## N vacancy close to the Si3N4/Al0.25Ga0.75N interface for the two polar orientations of Al0.25Ga0.75N, 5.9 Å inside Al0.25Ga0.75N from its N-polar (000-1) interface with Si3N4 (interface 2), bonded to 2 Al and 2 Ga
r2SCAN meta-GGA results
remark: one site in one model; shallow levels aren't counted
preferred charge state in the p-type limit (Fermi level at the Al0.25Ga0.75N VBM): 1 e
stable defect charge state at EF = EC of Al0.25Ga0.75N: 0.00 e